Calculated properties

NbTa2HfC4 (space group #10), shear strain of +4.5% between the [010] and [001] directions / DFT (PBEsol) (remark: doubtful: a label or description may not fit the structure that was computed) / DOS within ~0.2 eV of EF: 0.311 states/eV per atom / strain energy: 15.88 meV/atom / stress in shear: 9.966 GPa
TiWO5 (space group Amm2), +1.6% uniaxial strain along [010] / LAK / DOS within ~0.2 eV of EF: 0.051 states/eV per atom
bcc Fe (space group #229) / WC / DOS within ~0.2 eV of EF: 0.931 states/eV per atom / ⟨vF⟩: 4.101 10⁵ m/s / spin polarization near the Fermi level: 47.61 % / highest spin magnetic moment among all atomic sites: 2.193 μ_B; vs experiment: ordered moment = 2.22 μB (bcc, for Fe, polarised neutron diffraction)
MoNbTa2C4 (space group #160) / DFT (LDA) / DOS within ~0.2 eV of EF: 0.396 states/eV per atom
ScTaP2 (space group P-3m1), +3% biaxial strain in the (0001) plane / DFT (PBE) / DOS within ~0.2 eV of EF: 0.334 states/eV per atom
Pd2GeSi (space group #26), (001) biaxial strain, ε = +1.5% / rev-vdW-DF2 / DOS within ~0.2 eV of EF: 0.259 states/eV per atom
SnRu2PbO6 (space group #123), at a pressure of 4 GPa / DFT (LDA) / DOS within ~0.2 eV of EF: 0.933 states/eV per atom
Li2ScTaCo4 (space group R-3m), on the lattice of Li2ScTaRh4 / DFT (PBEsol) / DOS within ~0.2 eV of EF: 0.908 states/eV per atom